{"formula": "ordered MgSn0.25Ge0.25Si0.5N2", "sg": "P1", "case": "-1% uniaxial strain parallel to [001]", "xc": "DFT-PBEsol", "electron effective mass [mₑ]": 0.29}
{"formula": "Al1 Ga2 N3", "sg": "P3m1", "case": "+3% biaxial strain in (0001), no Poisson relaxation", "xc": "DFT-PBEsol", "electron effective mass [mₑ]": 0.17}